First-principles data

With PBEsol ΔSCF on r2SCAN+rVV10 geometries, we obtain for a surface Co atom (bonded to 9 Co, and to N of the adsorbate; 0.2 Å above the adsorbate-free surface's top heavy atom; one of 2 alike) beside the adsorbed product of the step SiH3(NiPr2) → SiH3* + NiPr2* on bare Co(0001) surface (coverage = 1.19/nm2) (remark: its lab check passed, but had no case like this; the product may have lower forms; about the mean of a spin-split line) a Co 2p3/2 relative binding energy (substrate line set to zero) of -0.09 eV.